Simulation summary

Compound, System, Theory, Remark, Interaction energy ΔE_int at 0.4 Å [eV], Interaction energy ΔE_int at 0.45 Å [eV], Interaction energy ΔE_int at 0.5 Å [eV], Interaction energy ΔE_int at 0.6 Å [eV], Interaction energy ΔE_int at 0.7 Å [eV], Interaction energy ΔE_int at 0.8 Å [eV]
isolated neutral Sb–Ir atom pair, "lowest-energy electronic solution found, vs. two non-interacting atoms", scalar-relativistic LDA, not checked against measurements, 8480.5, 5890.8, 4231.2, 2339.3, 1342.4, 791.6
an isolated pair of neutral Ag and Bi atoms, "lowest electronic state found, relative to the separate atoms", scalar-relativistic Hartree-Fock, not checked against measurements, 8596.5, 6022.5, 4368.3, 2466.8, 1437.6, 858.9